At the r2SCAN+rVV10 level, Ag<sub>Ni</sub> (next to 4 Fe, 4 Ni and 4 Zn) in tetragonal FeNi<sub>4</sub>Zn<sub>3</sub> (P4/mmm, tetragonal) (x_Ag = 6.25%) shows an average DOS within approximately ±0.4 eV of the Fermi level of 0.471 states/eV per atom, a spin polarization near the Fermi level of -32.55 %, a M<sub>tot</sub> per cell of 14.89 μ_B and a largest single-site spin moment (m<sub>max</sub>) of 3.098 μ_B. At the DFT-HSE06 level, the (010) surface of La3NiSi3 (Imm2) (8.7 Å film) shows a work function φ of 3.19 eV.